HSE06 predicts that Lu1 Mn1 O1 Te2 (C2/m, monoclinic) has a net magnetic moment μ of 0.82 μB/atom.

HISS predicts that D03-ordered triiron aluminide (under uniaxial strain of -1.2% in the [111] direction) (remark: doubtful: the cells may be in different spin or electronic states, so their differences needn't come from the stated change) has a net magnetic moment μ of 2.10 μB/atom. When unstrained Fe3Al (Fm-3m) is measured, the saturation moment per atom is 1.3 μB.

optPBE-vdW gives Cu3 Ti1 Zr2 (P4/mmm, tetragonal) a net magnetic moment μ of 0.07 μB/atom.

r2SCAN predicts that O8 Ti3 V1 (Immm, orthorhombic) (+1.5% biaxial strain parallel to (100), zero out-of-plane strain) has a net magnetic moment μ of 0.08 μB/atom.